Simulation summary

CrHfF6 (space group I4/mmm), at 3 GPa; DFT-PBEsol; largest atomic spin magnetic moment: 3.682 Bohr magnetons; magneto-crystalline anisotropy energy per atom (positive values indicate an easy axis): 0.134 meV/atom; uniaxial magnetocrystalline anisotropy constant Ku (positive for easy axis): 1.316 MJ/m³; mL (most magnetic element): -0.063 Bohr magnetons
MnGe4S5 (space group I4), FM ordering; optB88-vdW; largest atomic spin magnetic moment: 4.371 Bohr magnetons